- Au2 Cl3 Hg1 I1 in No. 1: DFT (PBEsol) (remark: doubtful: it relaxed to a cell whose proportions differ from the given one's by over 8%) formation energy -0.30 eV per atom
- Al4 As4 In1 P1 in No. 160, +3% biaxial strain parallel to (0001): PET-OMat-S+D3(BJ) (machine-learned potential) mean lattice thermal conductivity at 300 K 18.58 W/(m K), lattice thermal conductivity across the c axis at 300 K 23.84 W/(m K), mean lattice thermal conductivity at 300 K with a single isotope of each element 18.59 W/(m K)
- NaLiTe in P4/nmm: PET-OMAD-S (machine-learned potential) (remark: without LO-TO splitting) highest zone-center phonon frequency 354 cm⁻¹
- Cd1 F6 Zr1 in No. 225, external pressure of 16 GPa: rSCAN calculated band gap 6.60 eV
- C1 Ti3 in No. 71: RPA@r²SCAN formation energy -0.45 eV per atom
- In1 Ni1 Y2 in No. 123: MACE-MPA-0 (machine-learned potential) bulk modulus 64 GPa
- As1 Sc2 in No. 129: hybrid DFT (HSE06) (remark: without LO-TO splitting) highest zone-center phonon frequency 318 cm⁻¹
- Hg1 Se2 Zn1 in No. 160: DFT (PBEsol) (remark: without LO-TO splitting) highest zone-center phonon frequency 221 cm⁻¹